First-principles data

We ran r²SCAN on ThFe4As12 in Im-3 and found that its mean energy of the filled arsenic 4s states measured from the valence band edge is -11.03 eV, its arsenic 4p occupation number per atom is 3.3 and its mean energy of the filled arsenic 4p states measured from the valence band edge is -3.62 eV.
We ran r2SCAN+U on Sr4FeMoO8 in C2/m, no. 12 and found that its calculated direct gap Eg^dir is 0.87 eV.
When Li2Pt3B in P4_332, no. 212 is calculated with r²SCAN, the reflectance (λ = 450 nm) is 56 %, the reflectance (λ = 550 nm) is 59 %, the reflectance (λ = 633 nm) is 59 % and the reflectance (λ = 650 nm) is 60 %.
We ran r²SCAN on Ru2ZrGa in Fm-3m, no. 225 and found that its formation energy per atom is -0.60 eV atom⁻¹.
We ran r2SCAN+rVV10 on CuInZrTe3 in P2_1/m, no. 11 and found that its B/G is 2.62, its longitudinal elastic wave velocity (vl) is 2.80 km/s, its transverse speed of sound is 1.41 km/s, its Debye-averaged speed of sound is 1.58 km/s, its TD is 154 K and its minimum lattice contribution to the thermal conductivity is 0.34 W/(m K).
When Y3FeAlS7 in P6_3, no. 173 is calculated with HSE06, the calculated direct gap Eg^dir is 2.79 eV.
When Ag6(TeO6)(O2) in R-3 is calculated with r²SCAN, the closest O–O contact distance is 1.33 angstrom, the shortest Te–O distance is 1.95 angstrom and the shortest Ag–O distance is 2.21 angstrom.
We ran r²SCAN on Ba2EuTaO6 in R-3 and found that its magnitude of the spin contribution to the europium magnetic moment in the presence of SOC is 5.89 Bohr magnetons and its net spin magnetisation including spin-orbit coupling is 5.97 μB per formula unit.
We ran r2SCAN + SOC on NaBa3RuO6 in R-3c, no. 167 and found that its magnetocrystalline anisotropy constant is -0.13 MJ/m³ and its MAE is -0.14 meV per magnetic atom.
When LiBiCu2F8 in I422, no. 97 is calculated with r²SCAN, the calculated direct gap Eg^dir is 2.25 eV and the calculated fundamental gap including spin–orbit effects is 2.18 eV.
We ran HSE06 on C13H11CuN3O5S in P1, no. 1 and found that its calculated direct gap Eg^dir is 3.53 eV.
We ran r2SCAN + SOC on Ni2Cu3 in R-3m, no. 166 and found that its magnetocrystalline anisotropy constant is 0.077 MJ/m³, its MAE is 0.013 meV per magnetic atom and its net spin magnetization is 0.13 T.
When MnPt2Cu in P4/mmm, no. 123 is calculated with r²SCAN (remark: metallic, and in good metals electrons carry most of the heat), the B/G is 2.73, the longitudinal elastic wave velocity (vl) is 4.38 km/s, the transverse speed of sound is 2.17 km/s, the Debye-averaged speed of sound is 2.44 km/s, the TD is 301 K and the minimum lattice contribution to the thermal conductivity is 0.83 W/(m K).
When Y2RhAu in P4/mmm, no. 123 is calculated with r²SCAN, the L* is 72, the CIELAB red-green coordinate a* is 6, the CIELAB yellow-blue coordinate b* is 5 and the CIE 1976 a,b chroma is 8.
When YNi2B2 in C2/c, no. 15 is calculated with r²SCAN, the volume per atom is 12.0 Å^3/atom.
We ran r2SCAN+rVV10 on Ca2YAgTe4 in P2/m, no. 10 and found that its average QTAIM charge of Ag is 0.31 e, its average QTAIM charge of Ca is 1.46 e, its average QTAIM charge of Y is 1.88 e and its average QTAIM charge of Te is -1.28 e.
We ran r²SCAN on Cs2Be3S4 in Ibam, no. 72 and found that its Vzz at the Cs nucleus is -9.38 ×10²¹ V/m², its quadrupole asymmetry parameter for cesium is 0.16, its magnitude of CQ(Cs) is 0.778 MHz, its position of the highest-frequency peak in the cesium NQR spectrum is 0.166 MHz, its Vzz at the S nucleus is 3.35 ×10²¹ V/m² and its quadrupole asymmetry parameter for sulfur is 0.81.
We ran r²SCAN on CrRh2Ir in Amm2, no. 38 and found that its maximum spin moment within an atomic sphere is 2.41 Bohr magnetons.
We ran r²SCAN on C36H26N8 in P-1 and found that its r2SCAN band gap without spin-orbit coupling is 1.97 eV.
We ran r²SCAN on CaTiN2 in R-3m and found that its average QTAIM charge of Ca is 1.40 e, its average QTAIM charge of Ti is 2.07 e and its average QTAIM charge of N is -1.73 e.
When SnBi in C2/m is calculated with r2SCAN+rVV10, the average QTAIM charge of Sn is 0.06 e and the average QTAIM charge of Bi is -0.06 e.
We ran r2SCAN+rVV10 on NbOsTe4 in Pmn2_1, no. 31 and found that its average QTAIM charge of Os is -0.34 e, its average QTAIM charge of Nb is 1.29 e and its average QTAIM charge of Te is -0.24 e.
We ran r²SCAN on CuSbOS in Pbcm, no. 57 and found that its Vzz at the Cu nucleus is 7.31 ×10²¹ V/m², its quadrupole asymmetry parameter for copper is 0.52, its magnitude of CQ(Cu) is 38.9 MHz, its position of the highest-frequency peak in the copper NQR spectrum is 20.3 MHz, its Vzz at the O nucleus is -8.24 ×10²¹ V/m² and its quadrupole asymmetry parameter for oxygen is 0.65.
When RbBiGeO4 in P2_1/m, no. 11 is calculated with r2SCAN shifted to the HSE06 gap + SOC, the principal refractive index at 589 nm (axis inclined 6° to c) is 1.86, the RI at 589 nm (along b) is 1.88 and the refractive index n for 589 nm light polarised nearly normal to the b–c plane is 1.94.
We ran r²SCAN on lanthanum mononitride (LaN) in Pmmn, no. 59 and found that its electron effective mass along b is 0.26 m₀, its me*[100] is 0.37 m₀ and its me* along c is 0.80 m₀.
When Rb2RhU3O12 in R-3m is calculated with HSE06, the calculated VBM–CBM gap is 1.58 eV.
We ran r²SCAN on Y3Mg2Pt3In in Amm2 and found that its formation energy per atom is -1.05 eV atom⁻¹.
We ran r²SCAN on Ni8Pt2Si in C2/m, no. 12 and found that its formation energy per atom is -0.18 eV atom⁻¹.
We ran r2SCAN+rVV10 on C4H10BN3 in P2_1/c, no. 14 and found that its calculated VBM–CBM gap is 5.13 eV.
When SrCaAuN in Cmcm, no. 63 is calculated with r²SCAN, the shear modulus is 32.9 GPa, the E-modulus is 82.7 GPa, the lateral contraction ratio ν is 0.26, the ρ is 6.49 g/cm³, the inverse volume compressibility is 56.4 GPa and the elastic anisotropy (universal index) is 0.18.
We ran r²SCAN on Ca2AgGa5 in Cmcm, no. 63 and found that its reflectance (λ = 450 nm) is 62 %, its reflectance (λ = 550 nm) is 59 %, its reflectance (λ = 633 nm) is 62 % and its reflectance (λ = 650 nm) is 62 %.
When Y3Pd3Ag2 in P6_3/mcm, no. 193 is calculated with r²SCAN, the Re εr at 633 nm wavelength is -8.2 and the imaginary dielectric function ε2(633 nm) is 11.